First-principles data

We ran HSE on MgSiO<sub>3</sub> perovskite and found that its computed width of the largest electronic gap close to E<sub>F</sub> is 8.047 eV and its computed gap between the highest occupied and lowest unoccupied levels is 8.047 eV. Experiment gives MgSiO3 (enstatite, Pbca) a band gap of 8.8 eV (300 K, normal-incidence specular reflectance).
We ran r2SCAN+rVV10 on a (001)-oriented MoCoGe surface [Pnma] (10.4 Å thick film) and found that its γ<sub>surf</sub> is 2.73 J/m^2.
We ran GGA-PBEsol on a neutral missing S atom (next to 1 Al, 2 Cr and 1 Zn) in ZnCrAlS<sub>4</sub> [Imma] (calculated in a cell of 28 atoms) and found that its M<sub>tot</sub> per cell is 12 μ_B and its highest spin moment of any atom is 2.756 μ_B.
We ran GGA-PBEsol on a (110)-oriented Ti<sub>2</sub>CoCu surface [Fm-3m] (8.4 Å thick film) and found that its γ<sub>surf</sub> is 1.84 J/m^2.
We ran v2-sregTM on a slab model of the (100) surface of Sc<sub>2</sub>Zn<sub>2</sub>Sn (thickness ≈ 10 Å, indices referred to the ordered cell) and found that its density of states N(E) averaged over approximately E<sub>F</sub> ± 0.2 eV is 0.686 states/eV per atom.
We ran GGA-PBEsol on Pb<sub>4</sub>ZnSn<sub>3</sub>Se<sub>4</sub>Te<sub>4</sub> [C2/m] and found that its V/N is 29.0 Å^3/atom.
When AuCu<sub>4</sub> [I4/mmm] is calculated with PET-OMat-S (machine-learned potential), the lowest q = 0 optical phonon frequency ν<sub>opt</sub> (minus sign if imaginary) is 77.89 cm⁻¹.
When a (001)-oriented Sc<sub>2</sub>Se<sub>3</sub> surface [Fddd] (11.4 Å thick film) is calculated with PET-MAD-S 1.6 (machine-learned potential), the γ<sub>surf</sub> is 0.51 J/m^2.